amorphous hydrogenated silicon carbonitride (a-SiCN:H) containing 39 at.% hydrogen (Si36N22C28H54 model), one N2 molecule, at the transition state in the bottleneck of one simulation cell, centered 1.78 Å from the nearest atom of the unperturbed glass, shortest contact N···H 2.41 Å; r2SCAN+rVV10 (remark: the glass is a bond-switching model; the top is approximate, as no saddle converged); harmonic wavenumber of the guest with the glass held still (highest mode): 2490 cm-1; harmonic wavenumber of the guest with the glass held still (2nd highest mode): 170 cm-1; harmonic wavenumber of the guest with the glass held still (3rd highest mode): 150 cm-1; harmonic wavenumber of the guest with the glass held still (4th highest mode): 90 cm-1; harmonic wavenumber of the guest with the glass held still (5th highest mode): 80 cm-1
clean anatase TiO2(101) surface, ordered monolayer of the carboxylic acid C13H10O2 (R-COOH → RCOO* + H*, R = biphenyl-4-yl, H* on a surface anion), surface density 3.45 molecules per nm², 2 in each cell; optB88-vdW on rev-vdW-DF2 geometries (remark: this kind of calculation missed its lab check; such changes were mostly too negative; protons moved, so the layer isn't quite the equation's product); change in work function on coating (the step in the vacuum level, with no band bending): -1.82 eV
α-cristobalite SiO2 (101) with silanol number α_OH = 4.9 nm⁻² (single silanols), C atom (in CH3Cl3Mo; bonded to 3 H and Mo) of the adsorbed product of the step O-MoCl4* + AlMe3 → O-MoMeCl3* + AlMe2Cl (earlier: MoCl5 binds at O-H and loses Cl as HCl), adsorption density 0.61 nm⁻²; HSE06 ΔSCF on r2SCAN+rVV10 geometries (remark: not checked against measurements; the product may have lower forms); core-level C 1s binding-energy shift (relative to C bonded to 3 H and Al in gaseous AlMe3): 0.72 eV
the reaction TaCp(CO)4(g) + 5/3 [AlH(CH3)2]3(g) → Al3Ta(s) + 2 Al(CH3)3(g) + CpH(g) + 4 CO(g) + 4 CH4(g); CCSD(T) with measured sublimation enthalpies and rev-vdW-DF2's formation energy of the solid; reaction enthalpy at 298 K: 0.84 eV
MoO2Cl2* → MoO2Cl* + Cl* on Mo(110) precovered with 3.6 CH3/nm², surface cell area 1.12 nm²; harmonic transition-state theory on optB88-vdW//rev-vdW-DF2 (remark: the same calculation in rev-vdW-DF2 missed its lab check on clean surfaces' barriers; may be too fast, as any rise to the separated fragments isn't counted); log10 of the forward rate constant in s⁻¹ (200 °C): 9.3; log10 of the forward rate constant in s⁻¹ (300 °C): 9.9; log10 of the forward rate constant in s⁻¹ (400 °C): 10.2; log10 of the reaction probability per collision from the gas (300 °C, if the layer doesn't block it): 0.0
O-vacancy defect near the interface of an amorphous HfO2 film on amorphous InGaZnO4, interface 2, depth 5.2 Å into a-InGaZnO4, CN(Ga) = 1, CN(In) = 2; HSE06 hybrid DFT (remark: one site in one model; includes a wider rearrangement of the stack; not converged with the cell's size; a lower structure may be missing; this method missed its lab check); effective correlation energy U (charge +1): -1.68 eV
wurtzite SiC, 180° domain wall, (10-10) wall plane, IDB*, zigzag orientation, biaxial strain ε = +4% in the plane normal to [0001]; HSE06 on r2SCAN+rVV10 geometries (remark: not checked against measurements; small changes of the gap are unreliable); computed band gap (of a single domain, on the supercell's k-mesh): 3.12 eV; computed band gap (with the walls, on the supercell's k-mesh): 3.01 eV; valence band edge relative to a single domain's: 0.09 eV; conduction band edge relative to a single domain's: -0.02 eV
Au adsorbed on free-standing single-layer SnO; rev-vdW-DF2 (remark: not checked against measurements); binding energy of the free neutral atom to the sheet (positive if bound): 1.79 eV
TaC–monoclinic HfO2–TaC junction with all three layers (001)-oriented, O atom (bonded to 3 Hf at 2.04 to 2.14 Å; 4.7 Å into the monoclinic HfO2(001) from the electrode's outer plane) in a stack; LAK ΔSCF on r2SCAN geometries (remark: atoms' shifts narrowly missed their lab check; one small model of the interface; the shift's zero is unsure by a few tenths of an eV); core-level O 1s binding-energy shift (relative to the mean line 3 to 5.5 Å from the metal in the monoclinic HfO2(001)): -0.08 eV
w-GaN:B with B at 25% of cation sites, σ = 0, single SQS configuration, Ga36B12N48; r2SCAN meta-GGA (remark: not checked against measurements); electromechanical coupling kt²: 0.0 %
Si–H cleavage reaction of Si(OH)2F-H with HF2⁻ in water, associative attack at 1 molar etchant, with 3 more water molecules included explicitly; DLPNO-CCSD(T)/CBS//B3LYP-D4 plus ωB97M-V/SMD solvation (remark: this method missed its lab check; the change with temperature is unreliable); log10 of the Eyring rate per bond in s⁻¹ (80 °C, 1 mol/L of etchant): 2.6
bare α-Al2O3(0001), intact adsorbed TaCl5, coverage 0.73 per nm²; r2SCAN on r2SCAN+rVV10 geometries; shift of the vacuum level by the adsorbate (relative to the adsorbate-free surface): 0.87 eV